formula	symmetry	case	functional	remark	result
amorphous In-Ga-Zn oxide (In:Ga:Zn = 1:4:1)	-	Ga atom (neighbours O at 1.84, 1.93, 1.96 and 2.08 Å; H at 1.60 Å; nearest metal Ga at 2.86 Å; 1.6 Å from the defect) at interstitial H (charge -1; as H on metal; nearest metals Ga at 1.6 Å, Ga at 1.7 Å, Ga at 2.9 Å, Ga at 3.1 Å and Ga at 3.2 Å)	HSE06 ΔSCF on r²SCAN geometries	not checked against measurements; a learned potential made the glass; usually not the lowest form at this charge; without the cell's charged background, about 0.2 eV higher per unit of positive charge	Ga 2p BE shift vs. mean Ga BE of the defect-free film -0.20 eV
gas-phase reaction LaCl2(OEt) → LaCl2 + OEt	-	-	r²SCAN-D4//PBE0-D3(BJ)	not checked against measurements	bond dissociation enthalpy (BDE) at 298 K 466.8 kJ mol⁻¹
ZnF<sub>2</sub> in its bulk form	P42/mnm	etch reaction ZnF2(s) + HCOOH(g) → ZnF(HCOO)(g) + HF(g)	RPBE//r²SCAN+rVV10	only r2SCAN+rVV10 has a lab check's verdict	net reaction energy per atom removed 1.25 eV
copper	Fm-3m	[011] step on the (100) surface, unreconstructed, one layer high, from the vicinal (11 -1 1) surface with terraces 13.9 Å wide	r²SCAN+rVV10 on rescaled PBEsol geometries	such dipoles came out smaller than the few measured ones	step-induced dipole moment μ per edge repeat (μ > 0 lowers the work function) 0.038 D
YCo2B2	I4/mmm	-	RPBE + Boltzmann transport	the same calculation in r2SCAN missed its lab check	a-axis electron mean free path at 295 K, ρλ/ρ<sub>ph</sub> 12.0 nm; EMFP at 295 K, ∥ c (ρλ product / phonon-limited resistivity) 10.5 nm; a-axis electron mean free path at 295 K (current-weighted average) 12.4 nm; λ<sub>e</sub> along c (current-weighted, T = 295 K) 11.2 nm
O at the (10-13)[1-210] symmetric tilt grain boundary in hcp Ru	-	one solute atom per 0.67 nm²	RPBE	the same calculation in r2SCAN missed its lab check	lowest segregation energy, referenced to an interstitial site in bulk Ru (negative values favour segregation) -0.97 eV
TaN	P-6m2	O trapped at a vacancy of Ta, O next to 2 Ta and 4 N, including the vacancy's formation, O taken from H2O with release of H2, removed Ta referred to the pure element	r²SCAN	not checked against measurements	energy of solution ΔE<sub>sol</sub> (ZPE not included) 5.17 eV; ZPE-corrected solution energy 4.98 eV
aqueous cleavage of the Si-C bond of Si(OH)3-CH2Cl (a cluster model of a low-k film, as made or after a plasma) by water	-	3 further explicit waters, in pure water, associative path	PBE0-D3(BJ)/SMD//B3LYP-D4	this method missed its lab check; in ωB97M-V/SMD it lies below a neighboring minimum, so is no barrier from that side	G(TS1) − G(separated reactants) for Si–O formation at 25 °C 58.1 kJ mol⁻¹
pre-reactive complex for the protonolysis reaction MoO<sub>2</sub>Br<sub>2</sub> + HCOOH → MoO<sub>2</sub>(HCOO)Br + HBr in the gas phase	-	singlet	ωB97X-D3(BJ)	-	Mo-Br internuclear distance for the bond broken in going from reactants to products 2.41 Å; Mo–Br Mayer BO (bond cleaved in the reaction) 1.04; H-O internuclear distance for the bond broken in going from reactants to products 0.99 Å; H–O Mayer BO (bond cleaved in the reaction) 0.92; r_Mo–O (bond formed during the reaction) 2.46 Å; Mayer bond order of the Mo–O bond formed in the reaction 0.23
P42/nmc-phase HfO<sub>2</sub> whose cation sites are 6.25% Yb and whose O sites are 1.56% vacant, the vacancies compensating the dopant	-	stress-free, one quasi-random Hf30Yb2O63 cell	DFT-LDA	the same calculation in r2SCAN+rVV10 missed its lab check; functionals disagree widely	average low-frequency dielectric constant at constant strain 42.5; ε<sub>min</sub>^S (static, smallest principal value) 21.0; middle principal static relative permittivity at fixed strain 51.0; highest principal static relative permittivity at constant strain 55.5
3C-SiC (F-43m) with In on 3.7% of the C sites (1.8×10²¹ cm⁻³)	-	periodic array of neutral dopants, at the undoped r2SCAN lattice, no spin-orbit coupling	HSE06 on r²SCAN geometries	not checked against measurements	VBM shift upon doping, with host-core alignment -0.263 eV; unfolded spectral weight of the valence band maximum 80 %; VBM weight on In 0.8 %; difference in valence band edge energy between spin channels (minority minus majority) 0.006 eV; ΔE<sub>C</sub> on doping (host-core aligned) 0.018 eV; band-unfolding weight of the CBM state 90 %
a-In–Ga–Zn–O with cation ratio In:Ga:Zn = 4:2:3	-	O atom (bonded to 2 In, 1 Ga and 1 Zn; 3.65 Å from the defect) at interstitial H (charge -1; as a hydroxyl; nearest metals Zn at 2.7 Å, Ga at 2.7 Å, Zn at 2.7 Å, In at 2.8 Å and In at 3.0 Å)	r²SCAN	not checked against measurements; a learned potential made the glass; metals trap two of the electrons, and in HSE06 such forms are almost never as stable as charge +1; includes a lasting rearrangement of the glass; without the cell's charged background, about 0.2 eV higher per unit of positive charge; with the core hole its sign may differ	initial-state contribution to the O 1s binding energy shift from the average over O atoms in the defect-free film 0.17 eV; O 1s binding energy shift without final-state effects, relative to the same atom in the absence of the defect -0.02 eV
amorphous SiO<sub>2</sub> surface with an OH density of 4.1 nm⁻²	-	reaction O-H* + IiPr → O* and (IiPr·H)* (IiPr = 1,3-diisopropylimidazol-2-ylidene), 1.45 nm² cell, gas at 10 Pa	transition-state theory on r²SCAN+rVV10	this method missed its lab check on sticking probabilities; no saddle was found; one patch of a glass that a learned potential made; the product can fall back, so it assumes a further step that takes 1 s; the reference surface relaxed to a lower form; the slab has a lower form	log10(r<sub>net</sub> / s⁻¹) per site at 150 °C, competing reactions neglected 4.3; log10(r<sub>net</sub> / s⁻¹) per site at 250 °C, competing reactions neglected 4.3; log10(r<sub>net</sub> / s⁻¹) per site at 350 °C, competing reactions neglected 3.6; log10(r<sub>net</sub> / s⁻¹) per site at 450 °C, competing reactions neglected 1.1
the gas-phase ion-pair formation e⁻ + Ga(MeCp)Me2 → GaMe2⁺ + MeCp⁻ + e⁻	-	-	r²SCAN-D4//ωB97X-D3(BJ)	not checked against measurements	thermochemical onset at 0 K 7.25 eV
diamond-cubic Ge	Fd-3m	Cu on Ge's site, in its lowest form at each charge	r²SCAN	the spin is unsure	defect relaxation volume for q = 0 -3.9 Å³; rate of change of formation energy with (001) in-plane biaxial tensile strain at charge 0 23 meV/%; strain derivative of the defect formation energy under uniaxial tension along [110], charge state 0 11 meV/%
gas-phase dissociative electron attachment e⁻ + V(NEtMe)4 → V(NEtMe)3⁻ + NEtMe	-	-	ωB97M-V//ωB97X-D3(BJ)	not checked against measurements	thermochemical onset at 0 K 2.05 eV
In–P bond scission in aqueous In(OH)<sub>2</sub>(H<sub>2</sub>O)-PH<sub>2</sub>, a molecular model of InP, by H2O with the aid of NH<sub>3</sub>	-	3 further explicit waters, etchant at 1 mol/L, hydrolysis	ωB97M-V/SMD//B3LYP-D4	this method missed its lab check; the change with temperature is unreliable; the metal has fewer neighbors than in many solids, so may react far more easily than its film; the metal may hold too few waters; ωB97M-V's barriers on metals are below measured ones	Δ‡G at 80 °C (greatest increase from the reactants or any preceding local minimum, counting those off the path) 107.1 kJ mol⁻¹; lg(k/s⁻¹) per bond from Eyring theory at 80 °C and c(etchant) = 1 mol/L -3.0
intermediate of the gas-phase abstraction Ta(CH3)3Cl2 + SiH3 → Ta(CH3)3Cl + SiH3Cl	-	doublet, with both the old and the new bonds	r²SCAN-D4//ωB97X-D3(BJ)	not checked against measurements; strong spin-orbit coupling is left out	ΔH(298 K) relative to separated reactants -16.8 kJ mol⁻¹
single interstitial Mg atom in a-TiSi	-	relaxed from the largest voids, mean over sites	r²SCAN	a learned potential made the glass	atoms-in-molecules (AIM) charge on Mg at the saddle of the easiest diffusion jump 1.51 e; Mg Bader volume in the transition state for the lowest-barrier migration hop 6.0 Å³; magnetic moment of Mg at the saddle point of the jump with the lowest migration barrier 0.0 Bohr magnetons; Mg nearest-neighbor distance in the transition state of the easiest hop 2.48 Å
Σ11 (441)/(-2-25)[1-10] asymmetric tilt grain boundary in CsCl-type RuAl	-	-	RPBE	not checked against measurements	work of separation of the interface 3.14 J m-2
GaN (wurtzite), Er content 41.7% of cation sites	-	stress-free, one quasi-random Ga28Er20N48 cell, uniform polarization reversal through the layered hexagonal structure	DFT-LDA	not checked against measurements	ferroelectric switching energy barrier 170.6 meV per formula unit; relative energy of the reversed state (initial state = 0, dopants not redistributed) -7.6 meV per formula unit; ferroelectric polarization P<sub>s</sub> along c, half of the total reversal 2P_s 104.5 μC cm⁻²
the gas-phase reaction HfCl3(OMe) → HfHCl3 + HCHO	-	-	transition-state theory on ωB97M(2)//PBE0-D3(BJ)	not checked against measurements; the saddle lies below the separated products	log10 k<sub>uni</sub> (s⁻¹) in the high-pressure limit at 200 °C -14.5; log10 k<sub>uni</sub> (s⁻¹) in the high-pressure limit at 300 °C -9.5; log10 k<sub>uni</sub> (s⁻¹) in the high-pressure limit at 400 °C -6.0
an isolated pair of neutral He and Cs atoms	-	lowest electronic state found, spin-unrestricted	scalar-relativistic r²SCAN	-	number of excess majority-spin electrons at a distance of 1.6 Å 1; number of excess majority-spin electrons at a distance of 1.8 Å 1; number of excess majority-spin electrons at a distance of 2 Å 1; number of excess majority-spin electrons at a distance of 2.2 Å 1; number of excess majority-spin electrons at a distance of 2.4 Å 1; number of excess majority-spin electrons at a distance of 2.6 Å 1
clean NiAl(110) surface	-	reaction Hf(NMe2)4 → C8H23HfN4* + H* (by C-H scission; Hf(NMe2)4 = tetrakis(dimethylamido)hafnium) at a full inhibitor layer of aniline (bound by aniline → C6H6N* + ½ H2; 4.3 per nm²), less one molecule per cell,, 0.92 nm² cell, gas at 10 Pa	transition-state theory on optB88-vdW//r²SCAN+rVV10	not checked against measurements; a product has no bond to the surface, and might desorb; assumes that the H is carried off; crowded by its periodic images; with estimated vibrations	log10(r<sub>net</sub> / s⁻¹) per site at 150 °C, competing reactions neglected -11.3; log10(r<sub>net</sub> / s⁻¹) per site at 250 °C, competing reactions neglected -10.4; log10(r<sub>net</sub> / s⁻¹) per site at 350 °C, competing reactions neglected -9.8